{"formula": "Al on Hf's site in a stack of amorphous HfO2 between Ru(0001) electrodes", "case": "5.5 Å from the electrode's outer plane at interface 1, in the amorphous HfO2, at a site bonded to 8 O, 10.5×10¹³ per cm²", "xc": "r2SCAN meta-GGA", "remark": "one site in one model; includes a wider rearrangement of the stack; not checked against measurements", "formation energy at the electrode's Fermi level, against fcc Al and hcp Hf [eV]": 1.91}
{"formula": "Y on Al's site in a stack of amorphous Al2O3 between Ru(0001) electrodes", "case": "2.4 Å from the electrode's outer plane at interface 1, at a site bonded to 3 O + 2 Ru, 10.5×10¹³ per cm²", "xc": "LAK", "remark": "one site in one model; far spins add noise; not checked against measurements", "formation energy at the electrode's Fermi level (against hcp Y and fcc Al) [eV]": -0.04}
{"formula": "Al replacing Ti in the TiN(001) / a-ZrO₂ / TiN(001) stack with 5.2 O atoms per nm² in excess", "case": "topmost electrode plane facing the oxide at interface 1, 5 N + 1 O ligands, N_s = 8.6×10¹³ cm⁻²", "xc": "r2SCAN meta-GGA", "remark": "one site in one model; not checked against measurements", "formation energy at the electrode's Fermi level, against fcc Al and hcp Ti [eV]": 1.56}
{"formula": "interstitial O in a stack of monoclinic HfO2(010) between Mo(110) electrodes", "case": "6.2 Å from the electrode's outer plane at interface 1, in the monoclinic HfO2, 9.4×10¹³ per cm²", "xc": "r2SCAN meta-GGA", "remark": "one site in one model; the defect moves or rebonds away from this site; only one void was searched; not checked against measurements", "E_form (E_F = electrode Fermi level, μ referenced to molecular O₂) [eV]": -4.30}